Calculated properties

Compound & Space group & System & Method & Result \\
\hline
LiTi$_3$Se$_6$ & P$\bar{3}$m1 & - & LDA & calculated energy band gap 0.00 eV \\
YAg$_5$ & P6/mmm & - & AM05 & V/N 19.9 Å^3/atom \\
Al$_3$P$_2$As & Imm2 & on the lattice of Ga3P2As & HSE06@PBE & calculated energy band gap 2.12 eV \\
WMoRu6 & P-6m2 & - & GGA-PBEsol & length of lattice vector a 5.441 angstrom; c-axis lattice parameter 4.316 angstrom; mass per unit volume 13.30 g/cm³; mean nearest-neighbour distance 2.668 angstrom; distance from ruthenium to the closest atom in its first coordination shell 2.668 angstrom; d$_{max}$ from Ru to its first coordination shell 2.730 angstrom \\
PbBi$_2$HfO$_6$ & R32 & at 6 GPa & HSE06 & calculated E$_g$ (direct) 1.596 eV \\
Na$_2$ReMoO$_6$ & R$\bar{3}$ & - & rSCAN & DOS within ~0.2 eV of E$_F$ 0.275 states/eV per atom \\
cubic perovskite PbSnO3 & Pm-3m & - & GGA-PBE & VRH shear modulus G 79.68 GPa; VRH Young's modulus 202.0 GPa; elastic stiffness c11 260.8 GPa; elastic stiffness c12 87.15 GPa; elastic stiffness c44 75.25 GPa \\
Ti$_2$W$_5$ & Fmmm & -0.75% uniaxial strain along [001] & EAM (force field) & V/N 16.3 Å^3/atom \\